Calculations on rhombohedral Mn₃Sb₂ (R-3m) with GGA-PBEsol yield a polycrystalline transverse sound velocity of 2.822 km/s and a Θ_D (elastic) of 371.4 K. With HSE, we obtain for Zr4Au4AlGa3 (P-43m) a polycrystalline transverse sound velocity of 2.513 km/s and a Θ_D (elastic) of 305.5 K. With PET-OMat-S (machine-learned potential), we obtain for BaCa5As6 (Amm2) a polycrystalline transverse sound velocity of 2.342 km/s and a Θ_D (elastic) of 254.1 K. Calculations on orthorhombic CuAu₅Ag (Imm2) with GGA-PBEsol yield a polycrystalline transverse sound velocity of 1.237 km/s and a Θ_D (elastic) of 165.2 K. With PET-MAD-S 1.6 (machine-learned potential), we obtain for FrRbK2Br2Cl2 (P2/m) a polycrystalline transverse sound velocity of 1.589 km/s and a Θ_D (elastic) of 155.3 K. Calculations on monoclinic Y₃LuAs₂SbBi (Pm) with PET-OMat-S (machine-learned potential) yield a polycrystalline transverse sound velocity of 2.299 km/s and a Θ_D (elastic) of 252.8 K. Calculations on monoclinic Co₄SiGe₃ (Cm) with PET-OMat-S (machine-learned potential) yield a polycrystalline transverse sound velocity of 3.248 km/s and a Θ_D (elastic) of 458.7 K. Calculations on triclinic CdRbSbBr₃Cl₃ (P1) with GGA-PBEsol yield a polycrystalline transverse sound velocity of 1.117 km/s and a Θ_D (elastic) of 114.7 K. Calculations on orthorhombic Ir₁₂Fe₂CrTa (Pmm2) with PET-OMat-S (machine-learned potential) (remark: not the ground state) yield a polycrystalline transverse sound velocity of 2.972 km/s and a Θ_D (elastic) of 404.1 K. With r²SCAN, we obtain for monoclinic Ga₂CdZn₂La₂ (C2/m) a polycrystalline transverse sound velocity of 2.149 km/s and a Θ_D (elastic) of 252.7 K. With r²SCAN, we obtain for orthorhombic GaIn₂Rh₂La₃ (Amm2) a polycrystalline transverse sound velocity of 1.652 km/s and a Θ_D (elastic) of 188.9 K. With PET-MAD-S 1.6+D3(BJ) (machine-learned potential), we obtain for monoclinic Ga₂Li₂Se₃S (C2) a polycrystalline transverse sound velocity of 2.279 km/s and a Θ_D (elastic) of 270.1 K. Calculations on orthorhombic Pb₃SnFe₂ (Fmm2) with SevenNet-l3i5 (machine-learned potential) yield a polycrystalline transverse sound velocity of 1.197 km/s and a Θ_D (elastic) of 145.1 K. With SevenNet-l3i5 (machine-learned potential), we obtain for Ru2Sn3Pb (Fmm2) a polycrystalline transverse sound velocity of 1.464 km/s and a Θ_D (elastic) of 179.0 K. Calculations on triclinic CrAlCa₂F₁₀ (P-1) with SevenNet-0+D3(BJ) (machine-learned potential) yield a polycrystalline transverse sound velocity of 3.251 km/s and a Θ_D (elastic) of 447.1 K. With r²SCAN, we obtain for monoclinic NbTaCdO₆ (Cm) a polycrystalline transverse sound velocity of 2.776 km/s and a Θ_D (elastic) of 389.0 K. Calculations on tetragonal Zn₂AlBa₁₂ (I4/m) with GGA-PBEsol yield a polycrystalline transverse sound velocity of 1.372 km/s and a Θ_D (elastic) of 125.6 K. With GGA-PBEsol, we obtain for triclinic BeMgSi₂AsP₃ (P1) a polycrystalline transverse sound velocity of 3.966 km/s, a Θ_D (elastic) of 490.8 K and a direction-averaged hole mass m_h (harmonic mean) of 0.336 m0. Calculations on monoclinic Pb₄MgSe₅ (C2/m) with GGA-PBEsol yield a polycrystalline transverse sound velocity of 1.917 km/s and a Θ_D (elastic) of 212.3 K. Calculations on rhombohedral Ni₂Co₃ (R-3m) with GGA-PBEsol yield a polycrystalline transverse sound velocity of 3.547 km/s and a Θ_D (elastic) of 539.6 K. Calculations on Sr2Ca2Pt2Pd (R3m) with PET-OMat-S (machine-learned potential) yield a polycrystalline transverse sound velocity of 1.661 km/s and a Θ_D (elastic) of 185.0 K. Calculations on monoclinic Au₂AgK₃As₂ (C2/m) with PET-OMat-S (machine-learned potential) yield a polycrystalline transverse sound velocity of 1.208 km/s and a Θ_D (elastic) of 130.9 K. Calculations on monoclinic PtNi₂Ru₅ (Cm) with MACE-MPA-0 (machine-learned potential) yield a polycrystalline transverse sound velocity of 3.288 km/s and a Θ_D (elastic) of 459.1 K. Calculations on tetragonal AlMn₅Nb₄ (P4/mmm) with GGA-PBEsol yield a polycrystalline transverse sound velocity of 3.259 km/s and a Θ_D (elastic) of 455.8 K. Calculations on TaVCo (Ima2) with MACE-MPA-0 (machine-learned potential) yield a polycrystalline transverse sound velocity of 2.247 km/s and a Θ_D (elastic) of 310.6 K. With MACE-MPA-0 (machine-learned potential), we obtain for Ga4SiGeSe2 (I-4) a polycrystalline transverse sound velocity of 2.079 km/s and a Θ_D (elastic) of 240.1 K. Calculations on Mg2Ta4Se3S5 (Pm) with GGA-PBEsol yield a polycrystalline transverse sound velocity of 2.718 km/s and a Θ_D (elastic) of 338.7 K. With MACE-MPA-0 (machine-learned potential), we obtain for orthorhombic GaZn₆Ag₃B₂O₁₂ (I222) a polycrystalline transverse sound velocity of 2.671 km/s and a Θ_D (elastic) of 395.2 K. With GGA-PBEsol, we obtain for Na2Tl3Br5 (C2/m) a polycrystalline transverse sound velocity of 1.219 km/s and a Θ_D (elastic) of 128.5 K. With Stillinger-Weber (force field), we obtain for Cd3Zn2SeTe2S2 (Pm) a polycrystalline transverse sound velocity of 2.358 km/s and a Θ_D (elastic) of 262.1 K. With HSE, we obtain for rhombohedral Cu₃Sr₂BaAs₃ (R32) a polycrystalline transverse sound velocity of 2.626 km/s and a Θ_D (elastic) of 301.5 K. With PET-OMat-S (machine-learned potential), we obtain for orthorhombic Au₁₀MoRe (Imm2) a polycrystalline transverse sound velocity of 1.514 km/s and a Θ_D (elastic) of 196.3 K.